Calculated properties

When In3PAsN (space group Imm2) is calculated with PET-MAD-S 1.6 (machine-learned potential) (remark: without LO-TO splitting), the top zone-centre optical mode is 419 1/cm.
We ran MACE-MPA-0 (machine-learned potential) on wurtzite ZnO (space group P63mc) (+1.2% biaxial strain in the (10-10) plane) and found that its min. optical phonon freq. at Γ (imag. as negative) is 92.77 1/cm.
We ran HISS on Ni2ScYMg (space group I-4m2) (using the MgYScPt2 cell parameters) and found that its mean density of states in a window of roughly ±0.2 eV centred on E_F is 0.603 states/eV per atom.
When ZrLi2Na2O4 (space group C2/m) is calculated with PBEsol, the electron band mass is 0.60 m_0.
When V2Ru (space group P-3m1) is calculated with HISS+SOC, the calculated VBM–CBM gap is 0.00 eV.
We ran MACE-MPA-0 (machine-learned potential) on Fe3VZr2 (space group R-3m) (at 8 GPa) and found that its atomic volume is 14.4 A^3/atom.
When ZrAuInCl6 (space group P3m1) is calculated with PBEsol, the largest normal-mode wavenumber at the simulation cell's Brillouin-zone center is 345.7 1/cm.
When Ca3SiO (space group Imma) (+2% biaxial strain in the (001) plane, other dimensions held) is calculated with PBEsol (remark: without LO-TO splitting), the top zone-centre optical mode is 368 1/cm.
We ran r2SCAN on GaAl4N5 (space group Imm2) (+0.5% uniaxial strain along [100]) and found that its energy relative to the unstrained structure is 0.202 meV atom⁻¹ and its uniaxial stress σ (positive in tension) is 1.661 GPa.
When ordered Ba0.5Sr0.5Ag2GeSi (space group Amm2) is calculated with MS1, the mean density of states in a window of roughly ±0.4 eV centred on E_F is 0.336 states/eV per atom.
When breithauptite (NiSb) (space group P63/mmc) is calculated with LDA (remark: without LO-TO splitting), the top zone-centre optical mode is 265 1/cm.
We ran HISS on Sc4In3N7 (space group Immm) and found that its calculated min. direct gap is 3.223 eV.
We ran PET-OMAD-S (machine-learned potential) on Mo2W3Nb4 (space group P-3m1) and found that its min. optical phonon freq. at Γ (imag. as negative) is 96.83 1/cm.
We ran PBEsol on SnZn3Te4 (space group P-43m) and found that its formation energy per atom is -0.20 eV/atom.
We ran LDA on Mg2TeSe (space group P4/mmm) (1 + 1 superlattice) and found that its calculated VBM–CBM gap is 0.60 eV.
When MoTi (space group Amm2) is calculated with r2SCAN, the atomic volume is 15.9 A^3/atom.